First-principles data

Y2Te5O13 (P-1) / r2SCAN+U / magnetic moment per atom: 0.0 μB/atom
SrCa4O5 (C2/m) / r²SCAN / magnetic moment per atom: 0.0 μB/atom
hexagonal CaNi₃Ga₂ (P6₃/mmc, #194) / r²SCAN / magnetic moment per atom: 0.0 μB/atom
tetragonal NaMg₄As₃ (P4/mmm, #123) / r²SCAN / magnetic moment per atom: 0.0 μB/atom
tetragonal Mg₅Au₄Ge (P4/mmm, #123) / r²SCAN / magnetic moment per atom: 0.0 μB/atom
monoclinic Ag₃Ga(PO₄)₂ (C2/m, #12) / r²SCAN / magnetic moment per atom: 0.0 μB/atom
tetragonal RbLiS (P4/nmm, #129) / r2SCAN+rVV10 / magnetic moment per atom: 0.0 μB/atom
BiGeTe3 (R-3) / optB86b-vdW / magnetic moment per atom: 0.0 μB/atom
SCGO (SrGa₃Cr₉O₁₉) / r2SCAN+U / magnetic moment per atom: 0.0 μB/atom
orthorhombic Zn₂SiO₅ (Imm2, #44) / r2SCAN+rVV10 / magnetic moment per atom: 0.0 μB/atom
cubic polonium(IV) oxide (PoO₂) (Fm3̄m, #225) / r²SCAN / magnetic moment per atom: 0.0 μB/atom
monoclinic AgVTeO₅ (P2₁/c, #14) / r2SCAN+U / magnetic moment per atom: 0.0 μB/atom